Simulation summary

At the transition-state theory on RPBE level, a single Ta adatom on the Co(0001) surface (remark: the same calculation in r2SCAN+rVV10 missed its lab check on barriers) shows a single-path hopping rate in the most favorable direction at 25 °C of 4e+07 s⁻¹, a single-path hopping rate in the most favorable direction at 100 °C of 3.5e+08 s⁻¹, a single-path hopping rate in the most favorable direction at 250 °C of 4.2e+09 s⁻¹ and a single-path hopping rate in the most favorable direction at 400 °C of 1.7e+10 s⁻¹.

According to r²SCAN+rVV10, CH$_2$F$_2$ on NH-terminated TiN(111), with 1 ML NH in the next-layer N sites (adsorbed without dissociation, 1.08/nm²) (remark: an idealized termination) has a deformation energy of the substrate of 0.05 eV, a molecular deformation energy on adsorption of 0.00 eV, an adsorbate-slab interaction energy, excluding deformation energies of -0.31 eV, an E$_{ads}$,nl (nonlocal dispersion part of the adsorption energy) of -0.15 eV, a change in zero-point energy upon adsorption of 0.02 eV and a harmonic wavenumber of the highest-frequency adsorbate mode of 3108 cm⁻¹.

According to r²SCAN+rVV10, the reaction [C2H3O2]* + Hf(MeCp)2Me2 → Me* + [C2H3O2]Hf(MeCp)2Me (Hf(MeCp)2Me2 = dimethylbis(methylcyclopentadienyl)hafnium) at a full inhibitor layer of acetic acid (bound by AcOH + NH2* → C2H3O2* + NH3; 4.3 per nm²), less one molecule per cell, on amorphous Si$_3$N$_4$ with surface densities of 4.3 NH$_2$ and 4.3 NH per nm² (1.16 nm² surface unit cell) (remark: not checked against measurements; crowded by its periodic images; from a constrained structure, not a true saddle; its edge-sharing tetrahedra may be unusually reactive; one patch of a glass that a learned potential made; the slab has a lower form) has an activation energy from the adsorbed state of 1.75 eV.

According to HSE06 on r²SCAN+rVV10 geometries, a free-standing θ-Al$_2$O$_3$(001) slab (C2/m) with 3 cation layers (bare slab, Miller indices for a 11.8 × 2.9 × 5.6 Å cell) (remark: this method missed its lab check; the k-mesh can miss a band edge) has an IP (bulk VBM, higher-vacuum-level side) of 9.16 eV and an IP (bulk VBM, lower-vacuum-level side) of 8.51 eV.